r2SCAN+rVV10 predicts that GeSCl₂ (Pnna) has an electron effective mass along [010] of 0.60 m_e, an electron effective mass me* along the a direction of 0.67 m_e and an electron effective mass along [001] of 0.76 m_e.
r2SCAN+U gives Mg₃Mn₂Si₄O₁₄ (C2/c) an effective mass mn* for electrons 5° away from the c axis of 5.0 m_e, an electron effective mass along [010] of 22 m_e and a mn* at 5° to the bc-plane normal of 22 m_e.
r2SCAN+rVV10 predicts that C₂₈H₃₇N₃O₉ (P1) has an electron effective mass along [010] of 3.1 m_e and an electron effective mass me* along the a direction of 34 m_e.
r2SCAN+rVV10 gives Ag2HgSI2 (Cmc21) an electron effective mass along [001] of 0.24 m_e, an electron effective mass along [010] of 0.27 m_e and an electron effective mass me* along the a direction of 0.34 m_e.
r2SCAN+rVV10 gives SnGe₂F₈ (C2/m) an electron effective mass along [010] of 0.49 m_e, an electron effective mass along [001] of 2.0 m_e and an effective mass of electrons normal to the (100) plane of 12 m_e.
r2SCAN+U+rVV10 predicts that CsNiCoCl₆ (P312) has a mn* parallel to the (001) plane of 18 m_e and an electron effective mass along [001] of 28 m_e.
r2SCAN+U+rVV10 gives Cs₂MoI₂Cl₄ (I4/mmm) a mn* parallel to the (001) plane of 4.1 m_e.
r2SCAN+U+rVV10 predicts that CsMgVBr6 (C2) has a mn* at 2° to the bc-plane normal of 4.0 m_e and an electron effective mass along [010] of 6.5 m_e.
r2SCAN+rVV10 gives BaAg₂SiSe₂S₂ (C2) an effective mass mn* for electrons 5° away from the c axis of 0.19 m_e, an electron effective mass along [010] of 0.26 m_e and a mn* at 5° to the bc-plane normal of 0.41 m_e.
r²SCAN predicts that Ca₁₀InNb₅O₂₄ (P1) has an electron m* at 11° relative to [11̄0] of 1.2 m_e and an electron m* at 11° relative to [110] of 2.0 m_e.
r2SCAN+rVV10 predicts that AgPb₂US₅ (Cmc2₁) has an electron effective mass along [001] of 6.3 m_e, an electron effective mass me* along the a direction of 12 m_e and an electron effective mass along [010] of 36 m_e.
r2SCAN+U gives DyCrTeO₆ (P3̄1c) a mn* parallel to the (001) plane of 0.86 m_e and an electron effective mass along [001] of 1.1 m_e.
r2SCAN+rVV10 gives C₁₆H₁₀N₄O₈Zn₂ (P2₁/c) an effective mass mn* for electrons 2° away from the c axis of 4.4 m_e and an electron effective mass along [010] of 44 m_e.
r²SCAN predicts that Na₂PmYS₄ (P2/m) has an electron effective mass along [010] of 0.53 m_e, an electron effective mass me* along the a direction of 0.55 m_e and an electron effective mass perpendicular to the ab plane of 0.77 m_e.
r²SCAN predicts that dehydrated K-natrolite (K₂Al₂Si₃O₁₀) has an electron effective mass along [001] of 0.50 m_e, an electron effective mass me* along the a direction of 0.50 m_e and an electron effective mass along [010] of 0.51 m_e.
r2SCAN+U predicts that Ca2Fe2O5 (Ima2) has an electron effective mass along [001] of 5.7 m_e.